Simulation summary

Formula  Space group  Case  measured  Method  Result
SiO2 (silicon dioxide)  Ima2, no. 46  (100) biaxial strain, ε = +1.5%  SiO2 (amorphous): electron mass 0.5 m_e (film, tunnelling effective mass, thermally grown thin oxide, Fowler-Nordheim tunnelling)  PBEsol  electron effective mass 0.61 m_e
InGaP2  P3m1  +3% shear strain between [11-20] and [1-100]  -  CHGNet 0.3.0+D3(BJ) (machine-learned potential)  wavenumber of the lowest-lying optical phonon at the Brillouin zone centre (negative if imaginary) 29.97 cm⁻¹
Pb6SeTe5  C2/m, no. 12  (100) biaxial strain, ε = +1.2%  -  PBEsol  electron effective mass 0.13 m_e
HgMnNi2  Fm-3m, no. 225  -  -  PBE  calculated energy gap 0.00 eV